First-principles data

formula	case	method	remark	result
the aqueous equilibrium [La(C2H3O2)(H2O)8]²⁺ + C2H3O2⁻ ⇌ [La(C2H3O2)2(H2O)5]⁺ + 3 H2O	ligand, in any protonation state: acetate	LC-ωPBE-D3(BJ)/SMD//B3LYP-D4 with no outer waters	the same calculation in ωB97M-V/SMD missed its lab check; the method's mean absolute error on like measurements is 10.4 log units	log K for binding at 25 °C 7.8
aqueous complexation reaction [V(H₂O)₆]³⁺ + NO₃⁻ = [V(NO₃)(H₂O)₅]²⁺ + H₂O	ligand, in any protonation state: nitrate	PBE0-D3(BJ)/SMD//B3LYP-D4 with no outer waters	the same calculation in ωB97M-V/SMD missed its lab check; the method's mean absolute error on like measurements is 10.0 log units	log K for binding at 25 °C 4.2
complexation equilibrium [Cu(H₂O)₆]²⁺ + C₆H₁₂NO₄⁻ ⇌ [Cu(C₆H₁₂NO₄)(H₂O)₂]⁺ + 4 H₂O in water	ligand, in any protonation state: bicinate	r²SCAN-D4/SMD//B3LYP-D4 with no outer waters	the same calculation in ωB97M-V/SMD missed its lab check; the method's mean absolute error on like measurements is 10.1 log units	log K for binding at 25 °C 23.4
the aqueous equilibrium [V(H2O)6]³⁺ + C4H4O6²⁻ ⇌ [V(C4H4O6)(H2O)4]⁺ + 2 H2O	ligand, in any protonation state: L-tartrate	ωB97M-V/SMD//B3LYP-D4 with no outer waters	this method missed its lab check; the method's mean absolute error on like measurements is 9.3 log units	log K for binding at 25 °C 21.6; standard molar Gibbs energy of reaction at 25 °C -123.2 kJ/mol
the aqueous equilibrium [Sn(C3H2O4)(H2O)2] + C3H2O4²⁻ ⇌ [Sn(C3H2O4)2]²⁻ + 2 H2O	ligand, in any protonation state: malonate	ωB97M-V/SMD//B3LYP-D4 with no outer waters	this method missed its lab check; the method's mean absolute error on like measurements is 9.3 log units	log K for binding at 25 °C 11.5; standard molar Gibbs energy of reaction at 25 °C -65.4 kJ/mol
complex formation equilibrium [Rh(H₂O)₆]³⁺ + C₂H₇NO ⇄ [Rh(C₂H₇NO)(H₂O)₄]³⁺ + 2 H₂O in aqueous medium	ligand, in any protonation state: ethanolamine	ωB97M-V/SMD//B3LYP-D4 with 12 explicit outer waters	this method missed its lab check; the method's mean absolute error on like measurements is 2.5 log units	log K for binding at 25 °C 13.8; standard molar Gibbs energy of reaction at 25 °C -78.8 kJ/mol
complex formation equilibrium [Bi(C₂H₈NO)(OH)(H₂O)₅]³⁺ + C₂H₇NO ⇄ [Bi(C₂H₆NO)(C₂H₈NO)(H₂O)₄]³⁺ + 2 H₂O in aqueous medium	ligand, in any protonation state: ethanolamine	LC-ωPBE-D3(BJ)/SMD//B3LYP-D4 with no outer waters	the same calculation in ωB97M-V/SMD missed its lab check; the method's mean absolute error on like measurements is 10.4 log units	log K for binding at 25 °C 10.4
aqueous reaction [Ca(H₂O)₉]2+ + C₂H₄O₇P₂4- ⇄ [Ca(C₂H₄O₇P₂)(H₂O)₅]2- + 4 H₂O	ligand, in any protonation state: 1-hydroxyethane-1,1-diphosphonate	PBE0-D3(BJ)/SMD//B3LYP-D4 with no outer waters	the same calculation in ωB97M-V/SMD missed its lab check; the method's mean absolute error on like measurements is 10.0 log units	log K for binding at 25 °C 27.6